Simulation summary

## bcc Fe (space group Im3̄m, no. 229), (001) slab, 5.6 Å thick layer
PET-OMat-S (machine-learned potential) results
surface energy: 2.65 J/m^2
lab value: Fe (Im-3m): mean surface energy 2 J/m²